Computed values

ordered Zr₀.₅Ti₀.₅O₂ (Pc, no. 7), (0 1 0)-oriented surface, 9.9 Å thin film by LDA (remark: doubtful: it includes the strain energy of another functional's geometry) → surface energy γ 1.3 J/m2
MgCdZn3S5 (R3m), (11-20) surface, 3.9 Å film by revPBE+D3(BJ) (remark: doubtful: it includes the strain energy of another functional's geometry) → surface energy γ 0.7 J/m2
InGaPAs (P3m1, no. 156), (112̄0)-oriented surface, 4.1 Å thin film by PET-OMAD-S+D3(BJ) (machine-learned potential) → surface energy γ 0.8 J/m2
ordered Ta₀.₈Nb₀.₂C (C2/m, no. 12), (1 0 0)-oriented surface, 4.6 Å thin film by r²SCAN (remark: doubtful: it includes the strain energy of another functional's geometry) → surface energy γ 3.7 J/m2
NiZnAl4 (I422), (100) surface, 6.0 Å film by MACE-MPA-0 (machine-learned potential) → surface energy γ 1.0 J/m2
TiO2(B) (C2/m), (100) surface, 11.8 Å film by SevenNet-0 (machine-learned potential) → surface energy γ 0.7 J/m2; vs measured: TiO2 (rutile, P42/mnm): mean surface energy 2.2 J/m² (surface enthalpy)
Zr₃Ti₂VC₆ (C2/m, no. 12), (0 1 0)-oriented surface, 4.8 Å thin film by PBE → surface energy γ 3.2 J/m2
FeAlF₅ (Immm, no. 71), (1 0 0)-oriented surface, 7.2 Å thin film by SevenNet-0 (machine-learned potential) → surface energy γ 0.5 J/m2
SrAlSi (P-6m2), (11-20) surface, 6.4 Å film by r²SCAN+D4 (remark: doubtful: it includes the strain energy of another functional's geometry) → surface energy γ 1.1 J/m2
InGa₅As₆ (Cm, no. 8), (0 1 0)-oriented surface, 18.2 Å thin film by PBEsol → surface energy γ 0.7 J/m2
Cs₂Ni₃Se₄ (Fmmm, no. 69), (1 1 0)-oriented surface, 8.1 Å thin film by PBEsol+U (remark: doubtful: it includes the strain energy of another functional's geometry) → surface energy γ 0.8 J/m2
KZnBi (P4/nmm, no. 129), (1 0 0)-oriented surface, 9.4 Å thin film by PBEsol → surface energy γ 0.3 J/m2
Ag₂CuAl (Cm, no. 8), (0 1 0)-oriented surface, 8.9 Å thin film by PET-OMat-S (machine-learned potential) → surface energy γ 1.1 J/m2
ordered W₀.₅Mo₀.₅N (Imm2, no. 44), (1 0 0)-oriented surface, 8.5 Å thin film by PBE (remark: doubtful: it includes the strain energy of another functional's geometry) → surface energy γ 1.8 J/m2
Nb (niobium) (Im3̄m, no. 229), (1 1 0)-oriented surface, 14.0 Å thin film by PW91 (remark: doubtful: it includes the strain energy of another functional's geometry) → surface energy γ 2.0 J/m2; vs measured: Nb (Im-3m): mean surface energy 2.1 J/m² (high temperature, near melting point)
GaAlPSb (R3m, no. 160), (112̄0)-oriented surface, 4.1 Å thin film by PBE → surface energy γ 0.4 J/m2
ordered Sc₀.₅In₀.₅N (P4/mmm, no. 123), (1 1 0)-oriented surface, 9.2 Å thin film by LDA (remark: doubtful: it includes the strain energy of another functional's geometry) → surface energy γ 1.3 J/m2
Li₂FCl (P3m1, no. 156), (112̄0)-oriented surface, 10.7 Å thin film by SevenNet-0 (machine-learned potential) → surface energy γ 0.0 J/m2
NaCl-type yttrium monosulfide, (0 0 1)-oriented surface, 10.9 Å thin film by r²SCAN → surface energy γ 0.7 J/m2
Pb₃SSeTe (P3m1, no. 156), (112̄0)-oriented surface, 8.9 Å thin film by PET-MAD-S 1.6 (machine-learned potential) → surface energy γ 0.3 J/m2
m-lanthanum niobate, (0 1 0)-oriented surface, 5.7 Å thin film by PBEsol → surface energy γ 1.0 J/m2
Ba₃Sc₂O₆ (I4/mmm, no. 139), (1 0 1)-oriented surface, 8.1 Å thin film by r²SCAN+rVV10 → surface energy γ 0.9 J/m2
wurtzite aluminum phosphide (P6₃mc, no. 186), (101̄0)-oriented surface, 10.0 Å thin film by LDA → surface energy γ 1.0 J/m2
orthorhombic tridymite (silica) (C222₁, no. 20), (1 1 0)-oriented surface, 8.7 Å thin film by LDA (remark: doubtful: it includes the strain energy of another functional's geometry) → surface energy γ 1.0 J/m2; vs measured: SiO2 (phase not stated): mean surface energy 0.3 J/m²